| formula | system | theory | remark | result |
|---|---|---|---|---|
| tausonite (TiSrO3) | S_O center, using elemental reference phases for the atomic chemical potentials | r2SCAN with HSE06 band edges | not checked against measurements | formation energy with the Fermi level at midgap 4.59 eV; stable charge state q at midgap EF 0.00 e |
| α-cristobalite SiO2(101) with 4.9 single silanols per nm² | C atom (bonded to 3 H and C; one of 2 alike) of intact adsorbed Mg(EtCp)2, coverage 0.61 per nm² | r2SCAN ΔSCF on r2SCAN+rVV10 geometries | its lab check passed, but had no case like this | C 1s core-electron binding energy (CEBE) from the adsorbate-free substrate's vacuum level on a scale anchored to one measured line 289.50 eV |
| gaseous AgI | name: silver monoiodide | binary-encounter-Bethe (BEB) theory on Hartree-Fock orbitals with an ωB97M-V threshold | not checked against measurements; its ionization threshold is unsure; Hartree-Fock's electronic state may differ from DFT's | 70 eV total electron ionisation (EI) cross-section 11.1 Å²; 100 eV total electron ionisation (EI) cross-section 10.4 Å²; 200 eV total electron ionisation (EI) cross-section 7.96 Å²; 500 eV total electron ionisation (EI) cross-section 4.65 Å²; 1000 eV total electron ionisation (EI) cross-section 2.82 Å² |
| the aqueous cleavage of the Ge-Si bond of GeH(SiH3)2-SiH3 (a cluster model of SiGe) by HF | 3 further explicit waters, etchant at 1 mol/L, direct path with no adduct | r2SCAN-D4/SMD//B3LYP-D4 | this method missed its lab check; the change with temperature is unreliable; ωB97M-V's barriers for Ge and SiGe are far above those from measured etch rates | decadic logarithm of the Eyring–Polanyi rate per bond in s⁻¹ at 80 °C with etchant at 1 mol dm⁻³ -15.0 |